DFT results

## Bi7SbO12 (P1, #1)
PBEsol results
mean electron mass: 0.60 electron masses

## BaMo2O4 (Imma, #74)
r2SCAN results
remark: doubtful
mean electron mass: 1.12 electron masses